First-principles data

1. amorphous In-Ga mixed oxide with a molar In-to-Ga ratio of 3:1, O atom (bonded to 3 In and 1 Ga; 3.55 Å from the defect) at an O vacancy (charge 0; the missing O was bonded to 3 In and 1 Ga; nearest metals Ga at 1.6 Å, In at 2.0 Å, In at 2.3 Å, In at 2.7 Å and Ga at 3.4 Å): LAK on r²SCAN geometries (remark: such values missed their lab check; a learned potential made the glass; it may ionize in a larger cell) ¹⁷O quadrupolar coupling constant C_Q -3.03 MHz
2. amorphous SiO2 with 4.1 OH per nm², band of the bend of OH bonded to Si (mixed with the motion of the slab's own bonds; the lower in wavenumber of 2 such; one mode per cell) at the reacting site before the step O-H* + Si2Cl6 → O-Si(SiCl3)Cl2* + HCl (SiCl3 = trichlorosilyl), 1.5 nm² cell: r²SCAN+rVV10 (remark: not checked against measurements; one small patch, and a learned potential made the glass; less sure, as it couples to atoms that were held) absolute IR intensity A per cell (E-field perpendicular to the surface) 20 km/mol
3. the reaction NH3* → NH2* + H* on Ru(0001) precovered with 5.9 C2H5 per nm², 1.02 nm² cell: RPBE//rev-vdW-DF2 (remark: the reactant is unbound in this method, so this means little) barrier height from the adsorbed reactant to the transition state 1.34 eV
4. HCHO* → HCO* + H* on Mo(110) already carrying 6.2 × 10¹⁴ Br adatoms/cm², A = 1.12 nm²: optB88-vdW//rev-vdW-DF2 (remark: the same calculation in rev-vdW-DF2 missed its lab check on clean surfaces' barriers) barrier height from the adsorbed reactant to the transition state 0.36 eV, transition-state energy relative to the separately adsorbed products 0.97 eV, change in transition-state energy from the clean surface, with both energies relative to the gas 0.56 eV
5. gaseous Pt(MeCp)Me2(NH2)⁺, doublet, cation of: amidodimethyl(methylcyclopentadienyl)platinum: ωB97X-D3(BJ) Hirshfeld charge q(Pt) 0.59 e, Hirshfeld charge of the methylcyclopentadienyl group 0.31 e, Hirshfeld group charge of each methyl ligand -0.02 e, amido ligand charge (Hirshfeld) 0.14 e, Hirshfeld spin density on Pt 0.24, Hirshfeld spin on the C₅H₄Me ligand 0.13
6. trigonal Pt₂Al₃ (space group P3̄m1, No. 164), suspended (011̄2)-oriented film, 0.63 nm in thickness,, thickness of 9 atomic planes: RPBE on rescaled r²SCAN geometries density of states at the Fermi level 0.369 states/(eV atom)
7. amorphous Ga-Zn oxide (Ga:Zn = 1:2), Ga atom (bonded to 4 O; 3.62 Å from the defect) at interstitial H (charge +1; as a hydroxyl; nearest metals Ga at 2.4 Å, Zn at 2.5 Å, Zn at 2.5 Å, Zn at 2.7 Å and Zn at 2.7 Å): LAK on r²SCAN geometries (remark: such values missed their lab check; a learned potential made the glass; includes a lasting rearrangement of the glass) C_Q(⁷¹Ga) -21.1 MHz
8. amorphous In-Ga-Zn-O (In:Ga:Zn = 2:1:1), O atom (bonded to 2 In, 1 Ga and 1 Zn; 2.84 Å from the defect) at an O vacancy holding one H (charge +1; as H on metal; the missing O was bonded to 1 In, 2 Ga and 1 Zn; nearest metals Ga at 1.8 Å, Zn at 1.8 Å, In at 2.2 Å, Ga at 2.9 Å and In at 3.7 Å): DFT-r2SCAN (remark: not checked against measurements; a learned potential made the glass; without the cell's charged background, about 0.2 eV higher per unit of positive charge; with the core hole its sign may differ) initial-state O 1s core-level binding energy shift relative to the O average in the defect-free film 0.36 eV, initial-state oxygen 1s core-electron binding energy minus that of the same atom without the defect 0.31 eV
9. α-Al₂O₃ (0001) (hydroxylated, bridging OH: 15.3 nm⁻²), surface O atom (bonded to H and 2 Al, and to Al of the adsorbate; donating 2 H bonds to O; 0.2 Å above the adsorbate-free surface's top heavy atom) beside intact adsorbed Al2Me6, coverage 0.73 × 10¹⁴ cm⁻²: HSE06 ΔSCF on r²SCAN+rVV10 geometries (remark: its lab check passed, but had no case like this; partly dissociated, with a bond stretched by over 18%) binding energy Eb of the oxygen 1s level with respect to the vacuum level of the surface without adsorbates (calibrated to one measured line) 536.42 eV, XPS chemical shift of O 1s from the substrate component 2.26 eV
10. m-HfO₂, Feᵢ defect, total spin moment of 2 μB in the 0 charge state and 1 μB in the -1 charge state: DFT-r2SCAN (remark: such values missed their lab check) reorganization energy in charge state 0, from the optimized geometry of charge state -1 0.75 eV, Huang-Rhys parameter for charge state 0, from the relaxed geometry of charge state -1 30, ħω_eff, charge state q = 0, along the 0/-1 configuration coordinate 17 meV, ħω_eff, charge state q = -1, along the 0/-1 configuration coordinate 24 meV
11. gas-phase abstraction Rh(C2H4)2(acac) + Cl → Rh(CH3C(O)CHC(CH2)O)(C2H4)2 + HCl, acac: acetylacetonate: ωB97X-D3(BJ) change in entropy from reactants to products at 298 K and 1 bar 23.9 J/(mol K), zero-point energy correction to the reaction enthalpy -16.9 kJ/mol
12. diamond(111) with each topmost C atom bonded to one H atom, band of the antisymmetric Hf-N stretch of N bonded to two C and Hf (mixed with the torsion of CH3 bonded to N; skeletal bend at N bonded to two C and Hf; 2 modes per cell) at the reacting site after the step C-H* + Hf(NMe2)4 → C-Hf(NMe2)3* + HNMe2, simulation cell of 0.9 nm²: rev-vdW-DF2 (remark: not checked against measurements; the product may have lower forms; less sure, as it couples to atoms that were held) absolute IR intensity A per cell (E-field perpendicular to the surface) 0.0 km/mol
13. amorphous In-Ga-Zn-O (In:Ga:Zn = 10:1:1), O atom (bonded to 2 In and 1 Zn; 3.92 Å from the defect) at an O vacancy (charge +2; the missing O was bonded to 4 In; nearest metals In at 2.1 Å, In at 2.2 Å, In at 2.5 Å, In at 2.6 Å and Zn at 3.4 Å): LAK on r²SCAN geometries (remark: such values missed their lab check; a learned potential made the glass) ¹⁷O quadrupolar coupling constant C_Q 4.15 MHz
14. aqueous-phase acidic Si–Cl hydrolysis with H₃O⁺ in a Si(SiH₃)₃–Cl cluster representing silicon after halogen etching, microsolvated by 4 extra waters, 1 mol/L etchant, associative route: ωB97M-V/SMD//B3LYP-D4 (remark: this method missed its lab check; in ωB97M-V/SMD it lies below a neighboring minimum, so is no barrier from that side; probably too high, as the hydronium must stay beside the bond) Gibbs free energy of the first transition state (Si-O bond formation) relative to the separated reactants at 25 °C 39.2 kJ/mol
15. hexagonal GaN, (Fe_Ga + Si_Ga) complex, charge 0, C1 symmetry, local vibrational mode: the highest of 8, mainly a stretch of N-Si: DFT-r2SCAN harmonic vibrational wavenumber 836 cm⁻¹, harmonic vibrational frequency with silicon-30 substituted for the defect's silicon-28 atom 829 cm⁻¹, harmonic wavenumber after ¹⁴N → ¹⁵N isotope substitution at an N site 1.74 Å from the defect Si atom 817 cm⁻¹
16. Zn interstitial at the a-SiO₂/a-InGaZnO₄ interface, structural model 2, 0.7 Å into the amorphous SiO2 from interface 1, bonded to 4 O at charge +2, bonded to 4 O at charge 0, Fermi level at the VBM of amorphous InGaZnO4, against hcp Zn: HISS (remark: one site in one model; a hybrid's energy for a metal is a doubtful reference; not checked against measurements) formation energy, charge state +1 -2.67 eV
17. Si dangling bond back-bonded to three O atoms near the Si(001)/SiO₂ interface, model 2, 2.6 Å into the amorphous SiO2 from interface 1, total charge 0, reaction: Si-H + H2S → Si-SH + H2: DFT-r2SCAN (remark: one path at one site in one model; not checked against measurements) barrier for the forward reaction 2.51 eV, Ea,rev 2.26 eV, energy difference between final and initial states, E_f − Ei 0.25 eV
18. cubic RhAl (space group Pm3̄m, No. 221), Co_Al defect, rich limits from the elemental reference phases or the onset of spontaneous vacancy formation, neglecting secondary compound phases: optB86b-vdW on r²SCAN geometries (remark: not checked against measurements) defect formation energy of dissolved Co, Rh-rich chemical potentials, bulk Co reference 0.19 eV, defect formation energy of dissolved Co, Al-rich chemical potentials, bulk Co reference 1.92 eV
19. Ge(100)-(2×1) with the dangling bond of each dimer atom saturated by H, band of the torsion of CH3 bonded to N (mixed with the skeletal bend at Hf bonded to Ge and three N; 3 modes per cell) at the reacting site after the step Ge-H* + Hf(NMe2)4 → Ge-Hf(NMe2)3* + HNMe2, simulation cell of 1.3 nm²: r²SCAN+rVV10 (remark: the product may have lower forms) harmonic frequency (E ⊥ surface) 321 cm⁻¹, harmonic frequency ω as probed by a surface-parallel IR field 315 cm⁻¹
20. 2-QL In₂S₃ film (α-In₂Se₃ prototype) with AcBbA–BcCaB stacking and a tetrahedral–tetrahedral interface, +2% in-plane biaxial strain, sites labeled bottom to top, uppercase for anions and lowercase for cations: optB86b-vdW (remark: not checked against measurements; a layer's own planes slip at some shifts, so it may keep its form only by symmetry) valence band edge referenced to the upper vacuum level -7.196 eV, CBM energy referenced to the top-surface vacuum level -6.340 eV
21. amorphous Ga-Zn mixed oxide with a molar Ga-to-Zn ratio of 2:1, Ga atom (bonded to 4 O; 3.28 Å from the defect) at interstitial H (charge -1; as H on metal; nearest metals Ga at 1.5 Å, Ga at 3.3 Å, Zn at 3.3 Å, Ga at 3.3 Å and Ga at 3.4 Å): DFT-r2SCAN (remark: such values missed their lab check; a learned potential made the glass; usually not the lowest form at this charge; includes a lasting rearrangement of the glass) C_Q(⁷¹Ga) 10.0 MHz, asymmetry parameter of the nuclear quadrupole interaction 0.34
22. gaseous SiBr2I, name: dibromoiodosilyl radical: binary-encounter-Bethe (BEB) theory on G0W0 levels//ωB97X-D3(BJ) (remark: not checked against measurements) electron-impact TICS at 70 eV 17.0 Å², electron-impact TICS at 100 eV 15.6 Å², electron-impact TICS at 200 eV 11.4 Å², electron-impact TICS at 500 eV 6.26 Å², electron-impact TICS at 1000 eV 3.69 Å²
23. Ti(CH₃)₂F₂ + Al(CH₃)₃ → Ti(CH₃)₃F + Al(CH₃)₂F (gas-phase ligand exchange): collision-limit rate theory on PBE0-D3(BJ)//ωB97X-D3(BJ) (remark: not checked against measurements; no saddle was found, and the real rate may be far lower) log10 of an upper bound on the high-pressure-limit rate coefficient in cm³ molecule⁻¹ s⁻¹ at 100 °C -11.9, log10 of an upper bound on the high-pressure-limit rate coefficient in cm³ molecule⁻¹ s⁻¹ at 200 °C -11.2, log10 of an upper bound on the high-pressure-limit rate coefficient in cm³ molecule⁻¹ s⁻¹ at 300 °C -10.7, log10 of an upper bound on the high-pressure-limit rate coefficient in cm³ molecule⁻¹ s⁻¹ at 400 °C -10.4
24. polar orthorhombic HfO₂ whose cation sites are 3.12% La and 3.12% Y, with 1.56% of the O sites vacant to compensate, stress-free, one Hf₃₀LaYO₆₃ SQS, monodomain, 1 = long axis, 3 = polarization direction with fluorite as the nonpolar reference: DFT-HSE06 (remark: not checked against measurements) e33 -1.36 C/m², e31 -1.72 C/m², e32 -1.52 C/m², e15 -0.30 C/m², e24 0.48 C/m²